DFT results

Crystal & Space group & System & Theory & Remark & Result \\
\hline
AlGa$_4$InN$_6$ & P3, trigonal & - & DFT (LDA) & - & CBM effective mass 0.18 mₑ \\
Sc$_2$Ge$_2$Se$_7$ & C2/m, monoclinic & - & LAK & doubtful: it includes the strain energy of another functional's geometry & E$_f$ -0.76 eV per atom \\
Ni$_4$Pd$_4$Fe & C2/m, monoclinic & +1% biaxial strain parallel to (100) & DFT (r2SCAN) & - & electronic DOS in a window of about ±0.2 eV centered on the Fermi energy 0.903 states/eV per atom; spin polarization near the Fermi level -75.85 %; maximum local spin moment 3.468 μB; strain energy per atom 2.641 meV atom⁻¹; mean in-plane stress (negative in compression) 3.238 GPa \\
Ir$_4$SiGe & Pmn2$_1$, orthorhombic & - & r²SCAN+SOC & - & electronic DOS in a window of about ±0.4 eV centered on the Fermi energy 0.490 states/eV per atom \\